First-principles data

With DD-PBE0 on HSE06 geometries, we obtain for an In-on-P antisite defect in InP (charge -1, spin 1/2, about Cs symmetry, nucleus: P with 4 In at 2.54 to 2.61 Å, 4.14 Å from the atom with the most spin, mean of 2 alike) (remark: the isotropic part lacks core polarization) an isotropic ³¹P hyperfine coupling constant of 67.0 MHz and a ³¹P anisotropic hyperfine coupling constant b (A∥ = a + 2b) of 14.7 MHz.